Computed values

## Nb2Au3 (space group I4/mmm), (110) surface, 6.1 Å film
DFT-r2SCAN results
near-Fermi-level density of states (DOS, window half-width ≈ 0.2 eV): 0.768 states/eV per atom

## Pt3Ag2 (space group P-3m1, No. 164), (10-10) surface, film 9.5 angstroms in thickness
DFT-r2SCAN results
near-Fermi-level density of states (DOS, window half-width ≈ 0.2 eV): 0.728 states/eV per atom

## Hf4AuC2P (space group P-6m2, No. 187), (11-20) surface, film 5.0 angstroms in thickness
DFT-PBEsol results
near-Fermi-level density of states (DOS, window half-width ≈ 0.2 eV): 0.635 states/eV per atom

## Mg4ScRh5 (space group P4/mmm, No. 123), (110) surface, film 6.6 angstroms in thickness
DFT-r2SCAN results
near-Fermi-level density of states (DOS, window half-width ≈ 0.2 eV): 0.764 states/eV per atom

## B2 ThSb, (110) surface, film 10.8 angstroms in thickness
v2-sregTM results
near-Fermi-level density of states (DOS, window half-width ≈ 0.2 eV): 0.903 states/eV per atom

## Ir4Rh5Ni (space group P4/mmm, No. 123), (110) surface, film 5.7 angstroms in thickness
DFT-r2SCAN results
near-Fermi-level density of states (DOS, window half-width ≈ 0.2 eV): 1.375 states/eV per atom
spin polarization P close to the Fermi level: -4.76 %
max. atomic spin moment ms: 0.892 μB

## Ba2GaSe (space group Cmcm, No. 63), (100) surface, film 9.4 angstroms in thickness
DFT-PBEsol results
near-Fermi-level density of states (DOS, window half-width ≈ 0.2 eV): 0.709 states/eV per atom

## HfNbCSn (space group P63mc, No. 186), (11-20) surface, film 8.1 angstroms in thickness
DFT-PBEsol results
near-Fermi-level density of states (DOS, window half-width ≈ 0.2 eV): 0.514 states/eV per atom

## Sc4PdAg3 (space group P4/mmm)
r2SCAN+SOC results
near-Fermi-level density of states (DOS, window half-width ≈ 0.2 eV): 0.718 states/eV per atom

## Ni7Ge2Si (space group I4/mmm), (100) surface, 7.2 Å film
DFT (LDA) results
near-Fermi-level density of states (DOS, window half-width ≈ 0.2 eV): 0.745 states/eV per atom

## V3AgS6 (space group R-3), (11-20) surface, 8.2 Å film
vdW-DF-cx results
remark: doubtful: the cells may differ in a second way, such as a distortion that only some of them made, so their differences needn't come from the stated change
near-Fermi-level density of states (DOS, window half-width ≈ 0.2 eV): 0.523 states/eV per atom

## YRe4Si2 (space group P42/mnm, No. 136), (001) surface, film 4.1 angstroms in thickness
SG4 results
near-Fermi-level density of states (DOS, window half-width ≈ 0.2 eV): 0.799 states/eV per atom